A hafnium-for-aluminum substitution complexed with a nitrogen-for-oxygen substitution in α-alumina (No. 167) (charge +1, spin 1/2, about C1 symmetry, nucleus: N with 3 Al at 1.91 to 2.06 Å and 1 Hf at 2.16 Å, part of the defect and with the most spin) was studied in HSE06, where its ¹⁴N Fermi contact hyperfine constant equals 22.2 MHz, its nitrogen-14 anisotropic hyperfine parameter (A∥ − a)/2 equals 37.8 MHz, its quadrupolar coupling constant CQ for nitrogen-14 equals 5.99 MHz, its nuclear quadrupole coupling asymmetry η equals 0.12, its spin density integrated over the atom's Voronoi cell equals 0.816 electrons and its l = 0 projected spin population in the atom's PAW sphere equals 0.018 electrons.
the gas-phase ligand exchange Al(CH3)2Cl + Si(CH3)3(N(CH3)2) → Al(N(CH3)2)(CH3)Cl + Si(CH3)4 was studied in ωB97M-V//ωB97X-D3(BJ) (remark: not checked against measurements), where its enthalpy of reaction at 298 K equals -34.9 kJ mol⁻¹, its Gibbs free energy of reaction at 100 °C and 1 bar equals -24.1 kJ mol⁻¹, its Gibbs free energy of reaction at 200 °C and 1 bar equals -21.9 kJ mol⁻¹, its Gibbs free energy of reaction at 300 °C and 1 bar equals -19.7 kJ mol⁻¹ and its Gibbs free energy of reaction at 400 °C and 1 bar equals -17.6 kJ mol⁻¹.
Within r2SCAN ΔSCF on r2SCAN+rVV10 geometries, a C atom (in C2H5Zn; bonded to 3 H and C) of the adsorbed product of the step Ge-H* + ZnEt2 → Ge-ZnEt* + C2H6 on (2×1)-reconstructed Ge(100) surface with each dimer atom capped by one H (surface coverage 0.78 nm⁻²) (remark: not checked against measurements; the product may have lower forms) is found to have a ΔEB(C 1s) versus C bonded to 3 H and C in ZnEt2 vapour of -1.13 eV, an initial-state part of the C 1s shift (relative to C bonded to 3 H and C in gaseous ZnEt2) of 0.34 eV and a C 1s CLS, final-state part, vs. C bonded to 3 H and C in ZnEt2(g) of -1.47 eV.
Within LDA, polar orthorhombic (Pca21) Hf0.25Zr0.75O2 with Ti on 3.12% of the cation sites (stress-free, one quasi-random Zr24Hf7TiO64 cell) (remark: not checked against measurements) is found to have a cell length a of 5.200 angstrom, a b-axis lattice constant of 4.997 angstrom and a c-axis lattice constant of 5.015 angstrom.